First-principles data

We ran HSE06 on wurtzite ZnS (P63mc) and found that its computed direct gap E$_{g}$^dir is 3.44 eV. Experimentally, ZnS (P63mc) has a band gap of 3.91 eV (2H, 2 K, gap at Gamma).
When SrHgGeSe4 (Ama2) is calculated with r²SCAN, the D$_{calc}$ is 5.63 g/cc, the decomposition energy (negative if stable) is -14 meV atom⁻¹ and the cohesive energy is 3.24 eV atom⁻¹. Experimentally, SrHgGeSe4 (Ama2) has a density of 5.814 g/cm³ (orthorhombic, 153 K, calculated from the unit cell).
We ran r2SCAN+rVV10 on Mo2Se (P4/nmm) and found that its D$_{calc}$ is 8.56 g/cc, its decomposition energy (negative if stable) is 240 meV atom⁻¹, its cohesive energy is 5.04 eV atom⁻¹ and its density of states at the Fermi level is 0.64 per eV per atom.
When IF3 (Cmcm) is calculated with r2SCAN+rVV10, the net magnetic moment μ is 0.00 Bohr magnetons per atom.